Be<sub>4</sub>CdS<sub>5</sub> (space group P3m1) / DD-PBE0 / calculated electronic band gap: 2.35 eV
Y<sub>3</sub>CuSe<sub>6</sub> (space group P-1) / r²SCAN+SOC / electronic DOS in a window of about ±0.2 eV centered on the Fermi energy: 0.183 states/eV per atom
C4Cl4S3 (space group P-1) / PBEsol+D3(BJ) / ΔH<sub>f</sub>: -0.04 eV/atom
C<sub>10</sub>H<sub>8</sub>I<sub>2</sub>N<sub>2</sub>Pt (space group C2/c), external pressure of 1 GPa / r²SCAN+D3(BJ) (remark: doubtful) / direction-averaged hole mass m<sub>h</sub> (harmonic mean): 2.473 m0
TaCoSi (space group F-43m) / PBEsol / median optical transition energy E<sub>med</sub>: 3.192 eV
V<sub>10</sub>CuAu (space group C2/m) / r²SCAN / average volume per atom: 13.4 Å3/atom
GeSn<sub>2</sub>Zn<sub>3</sub>O<sub>6</sub> (space group P4mm), external pressure of 1 GPa / HSE06 / calculated minimum direct band gap: 2.592 eV
NbV<sub>2</sub>Sn (space group Ama2) / PBEsol / average volume per atom: 16.0 Å3/atom